First-principles data

We ran r2SCAN+rVV10 on K3Tl3As2 [P-62m] and found that its mass density is 5.51 g/cm3, its decomposition energy ΔE$_d$ (compound minus competing phases) is 65 meV per atom, its cohesive energy is 2.29 eV per atom and its total density of states (TDOS) at E$_F$ is 0.38 per eV per atom.

We ran DFT (r2SCAN) on Ca$_2$Pd$_2$Si [Fdd2] and found that its mass density is 5.08 g/cm3, its decomposition energy ΔE$_d$ (compound minus competing phases) is -29 meV per atom, its cohesive energy is 4.24 eV per atom and its total density of states (TDOS) at E$_F$ is 0.25 per eV per atom.

We ran r2SCAN+rVV10 on AgCuSb$_2$S$_4$ [Pmn2$_1$] and found that its mass density is 5.16 g/cm3 and its decomposition energy ΔE$_d$ (compound minus competing phases) is 16 meV per atom.

We ran r2SCAN+rVV10 on Ti$_2$Mo$_3$Si$_3$ [P1] and found that its mass density is 6.78 g/cm3, its cohesive energy is 5.93 eV per atom and its total density of states (TDOS) at E$_F$ is 0.589 per eV per atom.

We ran DFT (r2SCAN) on chalcopyrite MgSiAs$_2$ and found that its mass density is 3.59 g/cm3, its decomposition energy ΔE$_d$ (compound minus competing phases) is -21 meV per atom and its cohesive energy is 3.45 eV per atom.

We ran DFT (r2SCAN) on Na3SBr [Pm-3m] and found that its mass density is 2.12 g/cm3, its decomposition energy ΔE$_d$ (compound minus competing phases) is 134 meV per atom and its cohesive energy is 2.86 eV per atom.

When BaGa$_2$H$_2$ [P-3m1] is calculated with r2SCAN+D3, the mass density is 5.40 g/cm3, the decomposition energy ΔE$_d$ (compound minus competing phases) is -94 meV per atom and the total density of states (TDOS) at E$_F$ is 0.04 per eV per atom.

We ran DFT (r2SCAN) on CsLi$_4$Cl$_5$ [Cmmm] and found that its mass density is 2.51 g/cm3 and its cohesive energy is 3.44 eV per atom.

We ran r2SCAN+rVV10 on RbSnF$_3$ [Pnma] and found that its mass density is 4.38 g/cm3, its decomposition energy ΔE$_d$ (compound minus competing phases) is 20 meV per atom and its cohesive energy is 4.12 eV per atom.

When Ti$_2$Nb [P-3m1] is calculated with DFT (r2SCAN), the mass density is 5.94 g/cm3, the decomposition energy ΔE$_d$ (compound minus competing phases) is 66 meV per atom, the cohesive energy is 5.20 eV per atom and the total density of states (TDOS) at E$_F$ is 1.51 per eV per atom.

When NbCl4 [C2/m] is calculated with r2SCAN+rVV10, the mass density is 3.21 g/cm3, the decomposition energy ΔE$_d$ (compound minus competing phases) is -16 meV per atom and the cohesive energy is 4.02 eV per atom. Experimentally, it has a density of 3.2 g/cm³ (monoclinic, 298 K).

When CaMgPd$_2$ [Fm-3m] is calculated with DFT (r2SCAN), the mass density is 6.18 g/cm3, the decomposition energy ΔE$_d$ (compound minus competing phases) is 75 meV per atom, the cohesive energy is 3.62 eV per atom and the total density of states (TDOS) at E$_F$ is 0.37 per eV per atom.